Simulation summary

the reaction HCOOH* → HCOO* + H* on Ru(0001) precovered with 2.5 acac per nm² (1.59 nm² cell, acac: acetylacetonate) was studied in harmonic transition-state theory on RPBE//rev-vdW-DF2 (remark: any barrier to entering the layer is left out), where its log10 of the reactive sticking probability at 300 °C, assuming no blocking by the layer equals -9.6.

The band of the Hf-Cl stretch of Cl bonded to Hf (2 modes per cell) at the reacting site after the step O-HfCl3* + MeNH2 → O-HfCl2(NHMe)* + HCl (earlier: HfCl4 binds at O-H and loses Cl as HCl) on α-cristobalite SiO2(101) surface with 4.9 single silanol groups per nm² (1.6 nm² cell) was studied in GGA-PBEsol (remark: another conformer than in r2SCAN+rVV10; the product may have lower forms), where its average bond length for the stretching mode equals 2.359 Å.